NiRhGa2 (P4/mmm, tetragonal) / r2SCAN / imaginary part of the dielectric constant due to interband transitions at 0.5 eV: 36 / imaginary part of the dielectric constant due to interband transitions at 0.75 eV: 34 / imaginary part of the dielectric constant due to interband transitions at 1 eV: 30 / imaginary part of the dielectric constant due to interband transitions at 1.25 eV: 23 / imaginary part of the dielectric constant due to interband transitions at 1.5 eV: 16 / imaginary part of the dielectric constant due to interband transitions at 2 eV: 12
Sr2Pt4Ge3Sb (P-4m2) / r2SCAN / Drude plasma frequency: 4.53 eV / Fermi velocity vF (rms): 6.16 ×10⁵ m/s / electrical resistivity times electron MFP: 15.6 ×10⁻¹⁶ Ω m² / minimum unscreened plasma frequency: 2.47 eV / maximum plasma frequency: 5.26 eV / ρλ along the most favorable axis: 11.3 ×10⁻¹⁶ Ω m²
Cu2SiO3 (Cmc2_1, orthorhombic) / r2SCAN / shear modulus G: 16.1 GPa / Young's modulus: 44.8 GPa / Poisson ratio: 0.39 / ρ: 4.72 g cm⁻³ / modulus of hydrostatic compression: 53.3 GPa / universal anisotropic index: 21
C15H20O2 (Cc, monoclinic) / r2SCAN+rVV10 / E_form: -0.19 eV atom⁻¹
Ag5Mn2Cl12 (C2/m, monoclinic) / r2SCAN+U / Ag 4d partial density of states at the Fermi level per eV per Ag atom: 0.50 / Mn 3d partial density of states at the Fermi level per eV per Mn atom: 0.31 / Cl 3p partial density of states at the Fermi level per eV per Cl atom: 0.40
La2PdAu3Ge4 (P-4m2, tetragonal) / r2SCAN / La 5d partial density of states at the Fermi level per eV per La atom: 0.61 / La 4f partial density of states at the Fermi level per eV per La atom: 0.11 / Pd 4d partial density of states at the Fermi level per eV per Pd atom: 0.33 / Au 5d partial density of states at the Fermi level per eV per Au atom: 0.12 / Ge 4s partial density of states at the Fermi level per eV per Ge atom: 0.065 / Ge 4p partial density of states at the Fermi level per eV per Ge atom: 0.41
Zr4IrAu (P4/mmm, tetragonal) / r2SCAN / Fermi-level DOS including spin-orbit effects: 0.60 per eV per atom
Ag2MnGaS4 (I-4) / r2SCAN / mean net atomic charge of Ag from Bader analysis: 0.47 e / mean net atomic charge of Mn from Bader analysis: 1.25 e / mean net atomic charge of Ga from Bader analysis: 1.32 e / mean net atomic charge of S from Bader analysis: -0.88 e
MnGaMoO6 (P4_2nm, tetragonal) / r2SCAN+U / E_form: -1.98 eV atom⁻¹
CoIn2SnO6 (R3, rhombohedral) / r2SCAN+U / K0: 172 GPa
TaNbNi2B2 (Amm2, orthorhombic) / r2SCAN / electronic density of states at the Fermi level N(EF): 0.37 per eV per atom
CsNb4Br11 (Pmma, orthorhombic) / r2SCAN+rVV10 / electron effective mass along [010]: 1.7 m0 / electron effective mass along [001]: 2.1 m0 / a-axis electron effective mass: 10 m0
AgPtSbO6 (P-31c, trigonal) / r2SCAN / electronic density of states at the Fermi level N(EF): 0.30 per eV per atom
tantalum trialuminide (TaAl3) (I4/mmm, tetragonal) / r2SCAN / bare conduction-electron plasma energy Ep: 4.32 eV / minimum unscreened plasma energy over polarizations: 3.32 eV / lowest plasmon energy ħω_pl: 17.90 eV / total solar absorptance of an opaque surface: 42 % / T_vis of a 10 nm film: 21 % / width of the hyperbolic region: 0.00 eV
ScIrSi (Pnma) / r2SCAN (remark: metallic, and in good metals electrons carry most of the heat) / electronic thermal conductivity κe at 300 K estimated using the Wiedemann-Franz law: 9.8 W/mK / Pugh's ratio B/G: 1.84 / longitudinal speed of sound: 5.81 km s⁻¹ / transverse sound velocity: 3.26 km s⁻¹ / Debye-averaged speed of sound: 3.63 km s⁻¹ / Debye characteristic temperature: 430 K / amorphous limit of the lattice thermal conductivity: 1.1 W/mK
Zn2In2Ga3 (C2/m) / r2SCAN / number of electrons in occupied 3d states per Zn atom: 9.9 / EF-referenced center of mass of the occupied Zn 3d partial DOS: -7.85 eV / number of electrons in occupied 5s states per In atom: 1.4 / EF-referenced center of mass of the occupied In 5s partial DOS: -4.68 eV / number of electrons in occupied 5p states per In atom: 2.0 / EF-referenced center of mass of the occupied In 5p partial DOS: -3.78 eV